HfO2 with the monoclinic P21/c structure and dual cation substitution by La (6.25%) and W (3.12%) (0 GPa, Hf29La2WO64 quasirandom supercell, single configuration) was studied in DFT (LDA) (remark: not checked against measurements), where its average high-frequency dielectric constant ε∞ equals 5.09.

Within DFT-HSE06, polar orthorhombic (Pca21) Hf0.25Zr0.75O2 with Ga on 6.25% of the cation sites and compensating vacancies on 1.56% of the O sites (stress-free, one quasi-random Zr23Hf7Ga2O63 cell) (remark: not checked against measurements) is found to have an average high-frequency dielectric constant ε∞ of 4.56.

Within DFT (LDA), HfO2 in the tetragonal P42/nmc structure with Ho replacing 6.25% of the cations, charge-balanced by vacancies on 1.56% of the O sites (0 GPa, Hf30Ho2O63 quasirandom supercell, single configuration) (remark: not checked against measurements) is found to have an average high-frequency dielectric constant ε∞ of 5.17.

Within r²SCAN+rVV10, the polar Pca2₁ phase of ZrO2 with 12.5 cat.% Ho and compensating vacancies on 3.12% of O sites (0 GPa, Zr28Ho4O62 quasirandom supercell, single configuration) (remark: not checked against measurements; a more distorted form of the stress-free polar phase is lower) is found to have an average high-frequency dielectric constant ε∞ of 4.87.

the polar Pca2₁ phase of HfO2 with 12.5 cat.% La and F on 6.25% of anion sites (0 GPa, Hf28La4O60F4 quasirandom supercell, single configuration) was studied in DFT-r2SCAN (remark: not checked against measurements), where its average high-frequency dielectric constant ε∞ equals 4.55.

12.5 cat.% Al-doped monoclinic (P21/c) ZrO2 with charge-compensating vacancies on 3.12% of the oxygen sites and the dopants filling consecutive cation planes perpendicular to the c axis of the polar phase (relaxed lattice, Zr28Al4O62 simulation cell) was studied in DFT-PBEsol (remark: not checked against measurements), where its average high-frequency dielectric constant ε∞ equals 5.00.

polar orthorhombic (Pca21) ZrO2 with Zn on 6.25% of the cation sites and W on 6.25% of the cation sites (stress-free, one quasi-random Zr28Zn2W2O64 cell) was studied in DFT-PBEsol (remark: not checked against measurements), where its average high-frequency dielectric constant ε∞ equals 5.65.

Sr/Nb co-doped tetragonal HfO2 (P42/nmc) with 6.25% Sr and 12.5% Nb on the cation sites (0 GPa, Hf26Nb4Sr2O64 quasirandom supercell, single configuration) was studied in DFT-PBEsol (remark: not checked against measurements; the tetragonal cell is distorted, and is tetragonal only on average), where its average high-frequency dielectric constant ε∞ equals 5.21.

polar orthorhombic (Pca21) HfO2 with Ca on 6.25% of the cation sites and W on 6.25% of the cation sites (stress-free, one quasi-random Hf28Ca2W2O64 cell) was studied in DFT-HSE06 (remark: not checked against measurements), where its average high-frequency dielectric constant ε∞ equals 4.47.

La/P co-doped tetragonal HfO2 (P42/nmc) with 3.12% La and 3.12% P on the cation sites (0 GPa, Hf30LaPO64 quasirandom supercell, single configuration) was studied in DFT-r2SCAN (remark: not checked against measurements; the tetragonal cell is distorted, and is tetragonal only on average), where its average high-frequency dielectric constant ε∞ equals 4.64.

Within DFT-r2SCAN, tetragonal (P42/nmc) ZrO2:Al,Cl with Al at a cation-site fraction of 3.12% and Cl at an anion-site fraction of 1.56% (0 GPa, Zr31AlO63Cl quasirandom supercell, single configuration) (remark: not checked against measurements) is found to have an average high-frequency dielectric constant ε∞ of 5.02.

monoclinic (P21/c) Hf0.5Zr0.5O2 with La on 12.5% of the cation sites, Ti on 6.25% of the cation sites and compensating vacancies on 3.12% of the O sites (stress-free, one quasi-random Hf13Zr13La4Ti2O62 cell) was studied in DFT-r2SCAN (remark: not checked against measurements), where its average high-frequency dielectric constant ε∞ equals 4.73.

Within DFT-PBEsol, tetragonal (P42/nmc) HfO2 with La on 6.25% of the cation sites and compensating vacancies on 1.56% of the O sites (clamped to the polar phase's (111) plane at +3% biaxial strain, in its own lowest orientation, one quasi-random Hf30La2O63 cell) (remark: not checked against measurements; the tetragonal cell is distorted, and is tetragonal only on average) is found to have an average high-frequency dielectric constant ε∞ of 5.02.

Within DFT (LDA), tetragonal (P42/nmc) ZrO2 with Y on 6.25% of the cation sites and V on 6.25% of the cation sites (stress-free, one quasi-random Zr28Y2V2O64 cell) (remark: not checked against measurements) is found to have an average high-frequency dielectric constant ε∞ of 5.64.

Within DFT-HSE06, tetragonal P42/nmc HfO2 containing 6.25 Y atoms per 100 cation sites and 1.56 compensating vacancies per 100 O sites (dopants successively filling adjacent cation sheets normal to the polar phase's [010] direction) (relaxed lattice, Hf30Y2O63 simulation cell) (remark: not checked against measurements; the tetragonal cell is distorted, and is tetragonal only on average; the cell is held, and may deform if free) is found to have an average high-frequency dielectric constant ε∞ of 4.39.

polar orthorhombic (Pca21) HfO2 with Sr on 6.25% of the cation sites and Ta on 12.5% of the cation sites (0 GPa, Hf26Ta4Sr2O64 quasirandom supercell, single configuration) was studied in DFT-HSE06 (remark: not checked against measurements), where its average high-frequency dielectric constant ε∞ equals 4.45.